Simulation summary

Task: estimate the PBEsol on rescaled r2SCAN geometries result for a freestanding 0.42-nm-thick (110)-oriented thin film of aluminum [Fm-3m] (3 atomic layers).
Answer: N(E_F) 0.446 states/(eV atom)

Task: estimate the PBEsol on rescaled r2SCAN geometries result for a suspended 1.04 nm diameter [100]-oriented nanowire of cobalt disilicide [Fm-3m] (36 atoms per repeat, as Co12Si24).
Answer: N(E_F) 0.528 states/(eV atom)

Task: estimate the r2SCAN on PBEsol geometries result for nitrogen atoms inserted at random interstitial positions in scandium trialuminide [Pm-3m] (2.9 per 100 lattice sites).
Answer: N(E_F) 0.32 states/(eV atom)

Q: What does PBEsol + non-self-consistent spin-orbit coupling on rescaled r2SCAN geometries give for a freestanding 0.68-nm-thick (110)-oriented thin film of iridium [Fm-3m] (5 atomic layers, with 9.5 F atoms/nm² adsorbed in an ordered layer on the top face) (remark: functionals differ widely on its moments)?
A: The electronic density of states D(E_F) per atom of the conducting material is 1.50 states/(eV atom).

Task: estimate the PBEsol + non-self-consistent spin-orbit coupling on rescaled r2SCAN geometries result for a freestanding 0.48-nm-thick (100)-oriented thin film of tungsten [Im-3m] (3 atomic layers) (remark: functionals differ widely on its moments; run without spin, though it may be magnetic).
Answer: N(E_F) 1.90 states/(eV atom)

Q: What does PBEsol on rescaled r2SCAN geometries give for a freestanding 0.62-nm-thick (111)-oriented thin film of nickel disilicide [Fm-3m] (6 atomic layers, both faces Si-terminated and cut 0.78 Å above the next Ni layer, with 8 Cl atoms/nm² adsorbed in an ordered layer on the top face)?
A: The electronic density of states D(E_F) per atom of the conducting material is 0.519 states/(eV atom).

Task: estimate the r2SCAN result for a free-standing 1.34 nm thick (110) film of Mo [Im-3m] (6 atomic layers).
Answer: N(E_F) 0.689 states/(eV atom)

Q: What does r2SCAN on PBEsol geometries give for a random distribution of Hf on the Si sublattice of dihafnium silicide [I4/mcm] (6.2 per 100 lattice sites, or 19% of the Si sites)?
A: The N(E_F) is 0.56 states/(eV atom).

Task: estimate the r2SCAN result for a suspended 0.92 nm diameter [100]-oriented nanowire of copper [Fm-3m] (21 atoms per repeat).
Answer: N(E_F) 0.385 states/(eV atom)

Task: estimate the r2SCAN on PBEsol geometries result for randomly distributed Al vacancies in rhodium aluminide [Pm-3m] (11.8 per 100 lattice sites, or 24% of the Al sites).
Answer: N(E_F) 0.39 states/(eV atom)

Task: estimate the r2SCAN on PBEsol geometries result for randomly distributed Ir vacancies in IrAl [Pm-3m] (2.8 per 100 lattice sites, or 6% of the Ir sites).
Answer: N(E_F) 0.15 states/(eV atom)

Q: What does RPBE on rescaled r2SCAN geometries give for a suspended 0.57 nm diameter [001]-oriented nanowire of nickel monosilicide [Pnma] (12 atoms per repeat, as Ni6Si6) (remark: partly reconstructed from the ideal cut; functionals differ widely on its moments; its moments gain little, and may vanish with more k-points)?
A: The N(E_F) is 0.990 states/(eV atom).

Q: What does r2SCAN on PBEsol geometries give for randomly placed interstitial H atoms in Co [P63/mmc] (12.0 per 100 lattice sites, begun with parallel moments) (remark: this functional tends to overestimate metals' moments)?
A: The N(E_F) is 0.66 states/(eV atom).

Task: estimate the RPBE on rescaled r2SCAN geometries result for a suspended 1.32 nm diameter [100]-oriented nanowire of gold [Fm-3m] (32 atoms per repeat).
Answer: N(E_F) 0.354 states/(eV atom)

Task: estimate the RPBE on rescaled r2SCAN geometries result for a suspended 0.45 nm diameter [100]-oriented nanowire of titanium aluminide [P4/mmm] (indices of the four-atom cell, 4 atoms per repeat, as Al2Ti2).
Answer: N(E_F) 0.654 states/(eV atom)

Q: What does RPBE on rescaled r2SCAN geometries give for a suspended 1.06 nm diameter [100]-oriented nanowire of tungsten disilicide [I4/mmm] (21 atoms per repeat, as W7Si14) (remark: functionals differ widely on its moments; its moments gain little, and may vanish with more k-points)?
A: The N(E_F) is 0.777 states/(eV atom).

Q: What does PBEsol + non-self-consistent spin-orbit coupling on rescaled r2SCAN geometries give for a freestanding 0.8-nm-thick (0001)-oriented thin film of molybdenum phosphide [P-6m2] (5 atomic layers, both faces Mo-terminated, with 5.5 H atoms/nm² adsorbed in an ordered layer on the top face) (remark: functionals differ widely on its moments)?
A: The electronic density of states D(E_F) per atom of the conducting material is 1.37 states/(eV atom).

Task: estimate the PBEsol result for randomly placed Li vacancies in Al3Li [Pm-3m] (5.8 per 100 lattice sites, or 23% of the Li sites).
Answer: N(E_F) 0.35 states/(eV atom)

Task: estimate the r2SCAN result for a suspended 0.77 nm diameter [001]-oriented nanowire of molybdenum disilicide [I4/mmm] (27 atoms per repeat, as Mo9Si18).
Answer: N(E_F) 0.419 states/(eV atom)

Task: estimate the r2SCAN on PBEsol geometries result for a random distribution of Si on the Ir sublattice of iridium monosilicide [Pnma] (12.0 per 100 lattice sites, or 24% of the Ir sites) (remark: a cell changed shape, which a film might not allow).
Answer: N(E_F) 0.20 states/(eV atom)

Task: estimate the r2SCAN result for a suspended 0.56 nm diameter [111]-oriented nanowire of rhodium [Fm-3m] (12 atoms per repeat) (remark: a lower magnetic state may have been missed; magnetic here, unlike the bulk, perhaps spuriously; another spin state competes).
Answer: N(E_F) 0.914 states/(eV atom)

Q: What does PBEsol on rescaled r2SCAN geometries give for a freestanding 1.88-nm-thick (0001)-oriented thin film of tantalum nitride [P-6m2] (13 atomic layers, both faces Ta-terminated) (remark: functionals differ widely on its moments)?
A: The N(E_F) is 0.230 states/(eV atom).

Task: estimate the PBEsol on rescaled r2SCAN geometries result for a free-standing 0.7 nm thick (110) film of Ta [Im-3m] (3 atomic layers).
Answer: N(E_F) 1.24 states/(eV atom)

Task: estimate the RPBE on rescaled r2SCAN geometries result for a suspended 1.28 nm diameter [110]-oriented nanowire of tantalum arsenide [I41md] (36 atoms per repeat, as Ta18As18) (remark: partly reconstructed from the ideal cut).
Answer: N(E_F) 0.589 states/(eV atom)

Q: What does r2SCAN on PBEsol geometries give for anti-site disordering in titanium disilicide [Cmcm] (long-range order parameter 0.91, where 1 is ordered and 0 random)?
A: The N(E_F) is 0.30 states/(eV atom) and the total energy per atom referenced to the perfect lattice is 0.098 eV atom⁻¹.

Q: What does PBEsol on rescaled r2SCAN geometries give for a suspended 1.22 nm diameter [0001]-oriented nanowire of ruthenium [P63/mmc] (37 atoms per repeat) (remark: functionals differ widely on its moments; another spin state competes)?
A: The N(E_F) is 1.51 states/(eV atom).

Q: What does RPBE on rescaled r2SCAN geometries give for a free-standing 0.57 nm thick (110) film of CuAl2 [I4/mcm] (5 atomic layers, both faces Al-terminated and cut 1.35 Å above the next Al layer, with 4.9 O atoms/nm² adsorbed in an ordered layer on the top face)?
A: The electronic density of states D(E_F) per atom of the conducting material is 0.252 states/(eV atom).

Q: What does PBEsol give for anti-site disordering in PdAl [P213] (long-range order parameter 0.00, where 1 is ordered and 0 random) (remark: the lattice partly rebuilt itself on relaxing; a cell changed shape, which a film might not allow)?
A: The N(E_F) is 0.30 states/(eV atom) and the total energy per atom referenced to the perfect lattice is 0.242 eV atom⁻¹.

Q: What does PBEsol on rescaled r2SCAN geometries give for a suspended 0.48 nm diameter [001]-oriented nanowire of dimolybdenum nitride [I41/amd] (12 atoms per repeat, as Mo8N4)?
A: The N(E_F) is 0.785 states/(eV atom).

Task: estimate the RPBE on rescaled r2SCAN geometries result for a freestanding 0.72-nm-thick (100)-oriented thin film of nickel monoaluminide [Pm-3m] (5 atomic layers, both faces Al-terminated, with 6.1 Cl atoms/nm² adsorbed in an ordered layer on the top face).
Answer: electronic density of states D(E_F) per atom of the conducting material 0.463 states/(eV atom)

Task: estimate the r2SCAN on PBEsol geometries result for anti-site disordering in ruthenium monosilicide [Pm-3m] (long-range order parameter 0.91, where 1 is ordered and 0 random).
Answer: N(E_F) 0.19 states/(eV atom) and total energy per atom referenced to the perfect lattice 0.132 eV atom⁻¹

Q: What does r2SCAN on PBEsol geometries give for nitrogen atoms inserted at random interstitial positions in ruthenium aluminide [Pm-3m] (6.1 per 100 lattice sites)?
A: The N(E_F) is 0.69 states/(eV atom).